Computed values

- fluorinated monoclinic HfO2(001), with 7.6 bridging F per nm², Cl atom (bonded to Hf; one of 2 alike) of intact adsorbed HfCl4, coverage 0.95 per nm²: HSE06 ΔSCF on r²SCAN+rVV10 geometries (remark: not checked against measurements; one of several forms of this termination; the surface is metastable, as it has a lower form) core-level Cl 2p3/2 binding-energy shift (relative to Cl bonded to Hf in gaseous HfCl4) -1.85 eV
- the gas-phase oxidative addition RhCp(CO) + H2O → RhHCp(OH)(CO): PW6B95-D3(BJ)//ωB97X-D3(BJ) (remark: the same calculation in ωB97M-V missed its lab check on transition metals' reaction enthalpies) reaction enthalpy at 298 K -32.2 kJ/mol